DFT results

Formula  Space group  Functional  Second-order elastic constant C13 [GPa]  Second-order elastic constant C33 [GPa]  Second-order elastic constant C44 [GPa]  νH
PtNiGeSi  P4mm  DFT (PBEsol)  127.0  343.2  75.03  0.350